crystal, symmetry, case, method, remark, result, observed
indium(III) antimonide, Cmcm, under +1.5% shear between [010] and [100], HSE06 hybrid DFT, -, computed Eg 0.00 eV, "unstrained InSb (sphalerite, F-43m): band gap 0.17 eV (300 K, direct)"
Co4CuSe8, F-43m, +0.5% biaxial strain in the (111) plane, GGA-PBEsol, -, density of states N(E) averaged over approximately EF ± 0.4 eV 0.545 states/eV per atom; elastic strain energy 0.199 meV per atom; mean in-plane stress (negative in compression) 0.424 GPa, -
B2 CoGa, Pm-3m, +1.2% [001] uniaxial strain, BLYP, -, computed Eg 0.00 eV, -
C4H8N2S2, C2/c, at 6 GPa, HSE06+D3, -, longest S–X distance (X = first-shell neighbor) 1.825 Å; dilatation ΔV/V -21.40 %, -
MgNi2Ga, P42/mmc, -, HSE06 hybrid DFT, doubtful: it includes the strain energy of another functional's geometry, energy per atom referenced to the Fm-3m atomic arrangement 11.56 meV per atom, -
Ti3SnSe3Te5, P3m1, using the Ti3VSe3Te5 cell parameters, TM, -, computed Eg 0.00 eV, -
iridium tungsten oxide Ir3WO8, Immm, -, TM, doubtful: it includes the strain energy of another functional's geometry, enthalpy of formation -1.09 eV atom⁻¹, -
arsenic dioxide, Pmna, at 1.5 GPa, vdW-DF-C09, doubtful: it relaxed to a cell whose proportions differ from the given one's by over 8%, density of states N(E) averaged over approximately EF ± 0.4 eV 0.039 states/eV per atom, -
C10H8N2S2, P21/c, at 1.5 GPa, r²SCAN+D3(BJ), doubtful: the cell isn't fully relaxed, electron effective mass m* 1.29 m_0, -
Zr4Ni5Ag3Sn4, P-43m, -, GGA-PBEsol, -, enthalpy of formation -0.35 eV atom⁻¹, -
PtSeO4, Cmcm, -, r2SCAN meta-GGA, doubtful, directional harmonic mean hole mass ⟨1/mh*⟩⁻¹ 2.472 m_0, -
C4H6N2S2Sn, Pmmn, at 2 GPa, HSE06+D3, -, electron effective mass m* 0.90 m_0, -